## ZnPt(CN)<sub>4</sub> (Cccm, no. 66)
r2SCAN results
energy of formation: 0.11 eV/atom